HSE06 run on 4H-silicon carbide (P63mc), B incorporated on the C sublattice adjacent to Cl incorporated on the C sublattice, 4H polytype, charge -1, spin 1/2, on the hexagonal site of C and the quasi-cubic site of C, about C1 symmetry, nucleus: Si with 3 C at 1.83 to 1.84 Å, 1 Cl at 2.45 Å and 3 Si at 2.64 to 2.65 Å, with the most spin (remark: the isotropic part lacks core polarization) finished: isotropic hyperfine interaction with the ²⁹Si nucleus = -137 MHz, axial component b of the ²⁹Si hyperfine tensor (A∥ = a + 2b) = -44.8 MHz
PBEsol on HSE06 geometries run on hafnium silicate (I41/amd), Si on the Hf site adjacent to Si on the Hf site, charge +1, spin 1/2, about C1 symmetry, nucleus: Si with 4 O at 1.60 to 1.71 Å, part of the defect, 7.07 Å from the atom with the most spin (remark: the isotropic part lacks core polarization) finished: isotropic hyperfine interaction with the ²⁹Si nucleus = 0.03 MHz, axial component b of the ²⁹Si hyperfine tensor (A∥ = a + 2b) = -0.04 MHz